{"compound": "amorphous InZnO_x (In/Zn = 1/1)", "system": "In atom (bonded to 5 O at 2.02 to 2.20 Å), defect-free, quenched sample 6", "method": "r2SCAN with semicore states", "remark": "such values missed their lab check, which had only other elements; a learned potential made the glass", "C_Q(¹¹⁵In) [MHz]": 349}
{"compound": "amorphous In-Ga oxide (In:Ga = 3:1)", "system": "In atom (bonded to 6 O and 1 H; to 6 O without the defect; 2.43 Å from the defect) at interstitial H (charge -1; as H on metal; nearest metals In at 2.0 Å, In at 2.1 Å, In at 2.1 Å, In at 2.4 Å and In at 4.0 Å)", "method": "HSE06 on r2SCAN geometries", "remark": "such values missed their lab check, which had only other elements; a learned potential made the glass; usually not the lowest form at this charge", "C_Q(¹¹⁵In) [MHz]": -218}
{"compound": "amorphous InGaZnO4 quenched at 270 K/ps", "system": "In atom (bonded to 5 O; 3.22 Å from the defect) at an O vacancy with one H 3.6 Å away (charge -1; as H on metal; the missing O was bonded to 2 In and 1 Ga; the metals nearest to the vacant site are Zn at 1.5 Å, In at 1.9 Å, Zn at 2.1 Å, Zn at 2.6 Å and Ga at 3.0 Å)", "method": "r²SCAN", "remark": "such values missed their lab check, which had only other elements; a learned potential made the glass; metals trap two of the electrons, and in HSE06 such forms are almost never as stable as charge +1; includes a lasting rearrangement of the glass", "C_Q(¹¹⁵In) [MHz]": 174, "electric field gradient asymmetry parameter": 0.45}
{"compound": "a-InGaZnO (In:Ga:Zn = 4:1:1)", "system": "In atom (neighbours O at 2.11, 2.13, 2.15, 2.15 and 2.19 Å; H at 1.95 Å; nearest metal In at 2.98 Å; 1.95 Å from the defect) at an O vacancy holding two H (charge +2; as one H on metal and a hydroxyl; the missing O was bonded to 4 In; nearest metals In at 2.1 Å, In at 2.3 Å, In at 2.5 Å, In at 2.6 Å and Ga at 3.3 Å)", "method": "HSE06 on r2SCAN geometries", "remark": "such values missed their lab check, which had only other elements; a learned potential made the glass; the sign means little, as η is near 1", "C_Q(¹¹⁵In) [MHz]": 110, "electric field gradient asymmetry parameter": 0.97}
{"compound": "amorphous In-Ga-Zn oxide (In:Ga:Zn = 3:1:1)", "system": "In atom (bonded to 6 O; 3.77 Å from the defect) at an O vacancy (charge 0; the missing O was bonded to 4 In; nearest metals In at 1.8 Å, In at 2.1 Å, In at 2.4 Å, In at 2.6 Å and In at 3.8 Å)", "method": "r²SCAN", "remark": "such values missed their lab check, which had only other elements; a learned potential made the glass; the sign means little, as η is near 1", "C_Q(¹¹⁵In) [MHz]": -157, "electric field gradient asymmetry parameter": 0.99}
{"compound": "amorphous InGaO_x (In/Ga = 1/2)", "system": "In atom (bonded to 6 O; to 5 O without the defect; 2.77 Å from the defect) at an O vacancy (charge +2; the missing O was bonded to 2 Ga; nearest metals Ga at 1.9 Å, Ga at 2.7 Å, Ga at 2.8 Å, In at 2.8 Å and Ga at 3.1 Å)", "method": "LAK on r2SCAN geometries", "remark": "such values missed their lab check, which had only other elements; a learned potential made the glass", "C_Q(¹¹⁵In) [MHz]": 116}
{"compound": "a-InGaZnO (In:Ga:Zn = 5:1:6)", "system": "In atom (bonded to 6 O at 2.09 to 2.30 Å), defect-free, quenched sample 7", "method": "LAK on r2SCAN geometries", "remark": "such values missed their lab check, which had only other elements; a learned potential made the glass", "C_Q(¹¹⁵In) [MHz]": -166}
{"compound": "a-InGaZnO (In:Ga:Zn = 2:1:3)", "system": "In atom (bonded to 6 O; 2.80 Å from the defect) at an O vacancy holding two H (charge 0; as two H on metals; the missing O was bonded to 3 In and 1 Zn; nearest metals In at 2.0 Å, Zn at 2.3 Å, In at 2.5 Å, In at 2.5 Å and Zn at 2.6 Å)", "method": "LAK on r2SCAN geometries", "remark": "such values missed their lab check, which had only other elements; a learned potential made the glass", "C_Q(¹¹⁵In) [MHz]": -210}
{"compound": "a-InGaZnO (In:Ga:Zn = 5:1:3)", "system": "In atom (neighbours O at 2.18, 2.19, 2.19, 2.21 and 2.23 Å; H at 1.96 Å; nearest metal In at 3.05 Å; 1.96 Å from the defect) at interstitial H (charge -1; as H on metal; nearest metals In at 2.0 Å, In at 2.0 Å, Zn at 2.6 Å, Zn at 3.0 Å and Ga at 3.2 Å)", "method": "LAK on r2SCAN geometries", "remark": "such values missed their lab check, which had only other elements; a learned potential made the glass; usually not the lowest form at this charge", "C_Q(¹¹⁵In) [MHz]": 112, "electric field gradient asymmetry parameter": 0.77}
{"compound": "a-InGaZnO (In:Ga:Zn = 3:2:1)", "system": "In atom (bonded to 6 O at 2.12 to 2.64 Å), defect-free, quenched sample 8", "method": "r2SCAN with semicore states", "remark": "such values missed their lab check, which had only other elements; a learned potential made the glass", "C_Q(¹¹⁵In) [MHz]": 222}
{"compound": "a-InGaZnO (In:Ga:Zn = 1:2:1)", "system": "In atom (bonded to 5 O; 3.61 Å from the defect) at an O vacancy (charge +2; the missing O was bonded to 2 Ga and 1 Zn; nearest metals Ga at 2.5 Å, Zn at 2.7 Å, Ga at 2.7 Å, Ga at 2.9 Å and Ga at 3.1 Å)", "method": "LAK on r2SCAN geometries", "remark": "such values missed their lab check, which had only other elements; a learned potential made the glass", "C_Q(¹¹⁵In) [MHz]": -104}
{"compound": "amorphous InZnO_x (In/Zn = 5/1)", "system": "In atom (bonded to 7 O; 3.64 Å from the defect) at an O vacancy holding one H (charge +1; as H on metal; the missing O was bonded to 3 In and 1 Zn; nearest metals In at 2.1 Å, In at 2.2 Å, In at 2.6 Å, Zn at 3.3 Å and In at 3.4 Å)", "method": "LAK on r2SCAN geometries", "remark": "such values missed their lab check, which had only other elements; a learned potential made the glass", "C_Q(¹¹⁵In) [MHz]": 187}
{"compound": "amorphous In2O3", "system": "In atom (bonded to 6 O at 2.12 to 2.28 Å), defect-free, quenched sample 7", "method": "LAK on r2SCAN geometries", "remark": "such values missed their lab check, which had only other elements; a learned potential made the glass", "C_Q(¹¹⁵In) [MHz]": 195}
{"compound": "amorphous In-Ga-Zn oxide (In:Ga:Zn = 1:4:1)", "system": "In atom (bonded to 6 O; 3.95 Å from the defect) at an O vacancy with one H 3.1 Å away (charge -1; as H on metal; the missing O was bonded to 3 Ga; the metals nearest to the vacant site are Ga at 1.6 Å, Ga at 2.3 Å, Ga at 2.6 Å, Ga at 3.0 Å and Zn at 3.2 Å)", "method": "HSE06 on r2SCAN geometries", "remark": "such values missed their lab check, which had only other elements; a learned potential made the glass; it may ionize in a larger cell; metals trap two of the electrons, and in HSE06 such forms are almost never as stable as charge +1; includes a lasting rearrangement of the glass", "C_Q(¹¹⁵In) [MHz]": 346}
{"compound": "amorphous InZnO_x (In/Zn = 1/3)", "system": "In atom (bonded to 5 O; 2.58 Å from the defect) at an O vacancy (charge +2; the missing O was bonded to 2 In and 2 Zn; nearest metals Zn at 2.3 Å, Zn at 2.4 Å, In at 2.5 Å, In at 2.6 Å and Zn at 2.9 Å)", "method": "r²SCAN", "remark": "such values missed their lab check, which had only other elements; a learned potential made the glass", "C_Q(¹¹⁵In) [MHz]": -274, "electric field gradient asymmetry parameter": 0.45}
{"compound": "amorphous In-Ga-Zn oxide (In:Ga:Zn = 2:3:1)", "system": "In atom (bonded to 5 O and 1 H; to 6 O without the defect; 2.17 Å from the defect) at interstitial H (charge -1; as H on metal; nearest metals Zn at 1.7 Å, Ga at 2.0 Å, In at 2.2 Å, In at 2.3 Å and Zn at 2.9 Å)", "method": "LAK on r2SCAN geometries", "remark": "such values missed their lab check, which had only other elements; a learned potential made the glass; usually not the lowest form at this charge", "C_Q(¹¹⁵In) [MHz]": -274}
{"compound": "amorphous InZnO_x (In/Zn = 2/1)", "system": "In atom (bonded to 6 O; 3.71 Å from the defect) at an O vacancy (charge +2; the missing O was bonded to 3 In; nearest metals In at 2.3 Å, In at 2.7 Å, In at 2.8 Å, Zn at 2.9 Å and Zn at 3.0 Å)", "method": "HSE06 on r2SCAN geometries", "remark": "such values missed their lab check, which had only other elements; a learned potential made the glass; includes a lasting rearrangement of the glass; the sign means little, as η is near 1", "C_Q(¹¹⁵In) [MHz]": -141}
{"compound": "amorphous InZnO_x (In/Zn = 1/2)", "system": "In atom (bonded to 6 O; 4.00 Å from the defect) at an O vacancy holding one H (charge +1; as H on metal; the missing O was bonded to 2 In and 2 Zn; nearest metals Zn at 1.9 Å, In at 2.1 Å, In at 2.2 Å, Zn at 2.7 Å and Zn at 3.4 Å)", "method": "HSE06 on r2SCAN geometries", "remark": "such values missed their lab check, which had only other elements; a learned potential made the glass; includes a lasting rearrangement of the glass", "C_Q(¹¹⁵In) [MHz]": 306}
{"compound": "a-InGaZnO (In:Ga:Zn = 10:1:1)", "system": "In atom (bonded to 5 O; 3.47 Å from the defect) at interstitial H (charge -1; as H on metal; nearest metals In at 1.7 Å, In at 2.0 Å, In at 3.1 Å, In at 3.5 Å and Ga at 3.7 Å)", "method": "LAK on r2SCAN geometries", "remark": "such values missed their lab check, which had only other elements; a learned potential made the glass; usually not the lowest form at this charge", "C_Q(¹¹⁵In) [MHz]": 296}
{"compound": "a-InGaZnO (In:Ga:Zn = 2:1:1)", "system": "In atom (with a share of the trapped electrons; neighbours O at 2.14, 2.23, 2.23 and 2.54 Å; nearest metal Ga at 2.80 Å; 1.75 Å from the defect) at an O vacancy with one H 2.1 Å away (charge -1; as H on metal; the missing O was bonded to 2 In and 1 Ga; the metals nearest to the vacant site are Ga at 1.5 Å, In at 1.7 Å, In at 2.3 Å, Ga at 3.8 Å and In at 3.9 Å)", "method": "LAK on r2SCAN geometries", "remark": "such values missed their lab check, which had only other elements; a learned potential made the glass; metals trap two of the electrons, and in HSE06 such forms are almost never as stable as charge +1", "C_Q(¹¹⁵In) [MHz]": -378, "electric field gradient asymmetry parameter": 0.31}
{"compound": "amorphous InGaO_x (In/Ga = 2/1)", "system": "In atom (with a share of the trapped electrons; neighbours O at 2.09, 2.13 and 2.23 Å; nearest metal In at 2.83 Å; 3.17 Å from the defect) at interstitial H (charge -1; as a hydroxyl; nearest metals In at 2.8 Å, In at 2.9 Å, Ga at 2.9 Å, In at 3.0 Å and In at 3.1 Å)", "method": "HSE06 on r2SCAN geometries", "remark": "such values missed their lab check, which had only other elements; a learned potential made the glass; metals trap two of the electrons, and in HSE06 such forms are almost never as stable as charge +1; includes a lasting rearrangement of the glass", "C_Q(¹¹⁵In) [MHz]": -398, "electric field gradient asymmetry parameter": 0.41}
{"compound": "a-InGaZnO (In:Ga:Zn = 1:3:6)", "system": "In atom (bonded to 5 O; to 6 O without the defect; 2.21 Å from the defect) at an O vacancy (charge 0; the missing O was bonded to 1 In, 1 Ga and 2 Zn; nearest metals Zn at 1.6 Å, Zn at 1.7 Å, In at 2.2 Å, Ga at 2.4 Å and Zn at 2.8 Å)", "method": "HSE06 on r2SCAN geometries", "remark": "such values missed their lab check, which had only other elements; a learned potential made the glass", "C_Q(¹¹⁵In) [MHz]": -292}
{"compound": "a-InGaZnO (In:Ga:Zn = 2:1:2)", "system": "In atom (bonded to 6 O at 2.07 to 2.30 Å), defect-free, quenched sample 7", "method": "LAK on r2SCAN geometries", "remark": "such values missed their lab check, which had only other elements; a learned potential made the glass", "C_Q(¹¹⁵In) [MHz]": -133}
{"compound": "amorphous InGaO_x (In/Ga = 1/5)", "system": "In atom (bonded to 5 O; 3.81 Å from the defect) at an O vacancy (charge 0; the missing O was bonded to 2 In and 2 Ga; nearest metals Ga at 1.0 Å, Ga at 2.2 Å, In at 2.2 Å, In at 2.8 Å and Ga at 3.2 Å)", "method": "HSE06 on r2SCAN geometries", "remark": "such values missed their lab check, which had only other elements; a learned potential made the glass", "C_Q(¹¹⁵In) [MHz]": 168}